Simulation summary

| Formula | Method | Remark | Thermochemical threshold energy at 0 K [eV] |
|---|---|---|---|
| the gas-phase dissociative ionization e⁻ + Ni(O2CH)2 → Ni(O2CH)⁺ + O2CH + 2 e⁻ | r²SCAN-D4//ωB97X-D3(BJ) | not checked against measurements; a ground state's spin is unsure | 12.34 |